Simulation summary

a P4mm KNbO3(001) slab between two NiO2-terminated LaNiO3(001) electrodes held at the same potential (KO-terminated film of 17 cation planes, cubic perovskite LaNiO3 electrodes coherently strained to the film, sharp interfaces, monodomain) was studied in r2SCAN+rVV10 (remark: not checked against measurements; sensitive to spin; carriers spilled into the film in r2SCAN+rVV10, so barriers and fields reflect a pinned band edge, not the interface), where its electric displacement field in the film's middle equals 27.5 μC/cm².

a wurtzite AlN(0001) slab between two IrAl(110) contacts held at equal potential (monodomain ferroelectric 8 cation layers thick, CsCl-type IrAl constrained to its in-plane lattice, abrupt interfaces) was studied in r2SCAN+rVV10 (remark: not checked against measurements; the electrode is strained by up to 5.8%; sensitive to the k-mesh), where its electric displacement field in the film's middle equals 135.4 μC/cm².